First-principles data

[r2SCAN] O6RuSi2 [P2_1, #4]: volume = 12.3 Å³/atom
[r2SCAN+U] Mn2VO6 [P21/c]: density = 5.01 g/cm³
[r2SCAN] CoCu3PdZn3 [R3m, #160]: volume = 12.6 Å³/atom
[r2SCAN+rVV10] Ga4As2O9 [P321]: energy of formation = -1.82 eV/atom